At the ωB97M-V//ωB97X-D3(BJ) level, the gas-phase dissociation SeHCl⁻ → SeCl + H⁻ (remark: not checked against measurements) shows a dissociation energy at 0 K of 3.89 eV. At the HSE06 on r2SCAN geometries level, an O atom (bonded to 2 In and 1 Ga; 2.72 Å from the defect) at an O vacancy holding two H (charge +2; as one H on metal and a hydroxyl; the missing O was bonded to 4 In; nearest metals In at 2.3 Å, In at 2.3 Å, In at 2.3 Å, In at 2.6 Å and Ga at 3.6 Å) in amorphous InGaZnO4 of low density (5.53 g/cm³) (remark: such values missed their lab check; a learned potential made the glass) shows a quadrupole coupling C_Q of ¹⁷O of 5.30 MHz. According to BEEF-vdW on rescaled rev-vdW-DF2 geometries, subsurface H interstitial at the Si-terminated NiSi₂(111) surface (H areal density 2.0 nm⁻², energetically preferred site in the top 2.58 Å of the solid) (remark: the same calculation in rev-vdW-DF2 missed its lab check on pure metals) has an absorption energy (H taken from gaseous ½ H2, negative if exothermic) of 1.20 eV and an energy relative to H on the surface of 1.46 eV. According to HSE06 ΔSCF on r2SCAN+rVV10 geometries, a Si atom (bonded to N and 3 C) of intact adsorbed SiMe3(NMe2) on bare α-Al₂O₃ (0001) substrate (adsorbate coverage of 0.73 per nm²) (remark: its lab check passed, but had no case like this) has a core-level Si 2p3/2 binding energy (from the vacuum level of the adsorbate-free surface, calibrated to one measured line) of 106.24 eV. At the ωB97X-D3(BJ) level, gaseous InPhCl2⁻ (doublet, anion of: dichloro(phenyl)indium) shows a In-C distance (center to ligand) of 2.192 Å, a In-Cl distance (center to ligand) of 2.452 Å, a smallest C-In-Cl angle of 104 degrees, a largest C-In-Cl angle of 105 degrees and a Cl-In-Cl angle of 109 degrees. According to ωB97M(2)//PBE0-D3(BJ), the gas-phase reaction PtF6 → PtF5 + F (remark: not checked against measurements; spin-orbit coupling is treated only roughly) has a reaction enthalpy at 298 K of 201.2 kJ/mol. According to RPBE//rev-vdW-DF2, the reaction Ru(C2H5)Cl(CO)3* + H* → RuCl(CO)3* + C2H6* on Al-terminated RuAl(100) (remark: a much lower path may exist) has an activation barrier from the separately adsorbed reactants of 1.69 eV. According to DFT-HSE06, vanadium at the zirconium position in m-ZrO₂ (remark: less sure for a partly filled d or f shell; the host's gap may be too narrow; this method missed its lab check) has a transition level above valence band (+1/0) of 1.86 eV, a transition level below conduction band (+1/0) of 3.40 eV, a transition level above valence band (0/-1) of 2.48 eV, a transition level below conduction band (0/-1) of 2.79 eV, a transition level above valence band (-1/-2) of 4.53 eV and a transition level below conduction band (-1/-2) of 0.74 eV. According to DFT-r2SCAN, wurtzite AlN with Ga on 12.5% of the cation sites and La on 12.5% of the cation sites (stress-free, one quasi-random Al36Ga6La6N48 cell) (remark: not checked against measurements) has a lattice constant a of 3.222 Å and a lattice constant c of 5.171 Å. At the ωB97M-V/SMD//B3LYP-D4 level, TS1 (TiF₃-OTi(OH)₃ + H₃PO₄, Ti–O cleavage, TiO₂ cluster model, aq.) (3 further explicit waters, etchant at 1 mol/L, a path on which the metal first binds the new group; at this point: Ti-O forms and H transfer) shows a Ti-O Wiberg bond order (bond to the leaving group) of 0.92, an intrinsic atomic orbital charge on the central Ti of 1.65 e, an intrinsic atomic orbital charge on the leaving O of -0.72 e and a Ti-O Wiberg bond order (forming bond) of 0.03. At the ωB97M-V/SMD//B3LYP-D4 level, the first intermediate in the aqueous cleavage of the Si-H bond of Si(SiH3)(OH)2-H (a cluster model of silicon) by F⁻ (3 further explicit waters, etchant at 1 mol/L, associative path; at this point: adduct) shows a Si-H Wiberg bond order (bond to the leaving group) of 0.85, an intrinsic atomic orbital charge on the central Si of 1.28 e, an intrinsic atomic orbital charge on the leaving H of -0.23 e and a Si-F Wiberg bond order (new bond) of 0.42. At the r2SCAN+rVV10 level, a surface Ge atom (bonded to 3 Ge, and to Ga of the adsorbate; 0.3 Å below the adsorbate-free surface's top heavy atom) beside reacted GaMe3 (split into C2H6Ga (on Ge) and CH3 (on Ge)) on bare Ge(100) p(2×2) surface with tilted dimers (adsorbate coverage of 0.78 per nm²) (remark: other products may be lower) shows a shortest bond length Ge-Ge of 2.46 Å, a longest bond length Ge-Ge of 2.51 Å and a bond length Ge-Ga (to the adsorbate) of 2.41 Å.